Calculated properties

formula & case & method & remark & result \\
\hline
low-density amorphous InGaZnO$_4$ (5.24 g/cm³) & O atom (bonded to 3 In; 2.21 Å from the defect) at an O vacancy (charge 0; the missing O was bonded to 3 In and 1 Zn; nearest metals In at 1.5 Å, In at 2.0 Å, Zn at 2.8 Å, In at 2.8 Å and In at 3.3 Å) & r²SCAN & such values missed their lab check; a learned potential made the glass & oxygen-17 quadrupolar coupling C_Q -3.79 MHz; quadrupolar asymmetry 0.69 \\
amorphous In-Ga-Zn oxide (In:Ga:Zn = 2:2:1) & O atom (bonded to 2 In and 1 Ga at 1.79 to 2.27 Å), defect-free, quenched sample 4 & HSE06 on r²SCAN geometries & such values missed their lab check; a learned potential made the glass; the sign means little, as η is near 1 & oxygen-17 quadrupolar coupling C_Q 4.63 MHz \\